- Mg₄Ni₂GaAl in P6̄m2: r²SCAN atomic volume 16.6 Å3/atom